First-principles data

## Cu in Fm-3m, N-N pair (interstitial N), 108-site supercell, 2.74 Å apart, sharing 2 host neighbours, each N beside 6 Cu
RPBE on rescaled r2SCAN geometries results
remark: not checked against measurements
binding energy of the complex (positive if association is favoured): -0.244 eV